cubic Mg2Sn was studied in SCAN, where its second-order elastic constant C33 equals 88.3 GPa, its second-order elastic constant C44 equals 39.8 GPa and its second-order elastic constant C66 equals 39.8 GPa. In the lab, it shows a C44 of 36.6 GPa.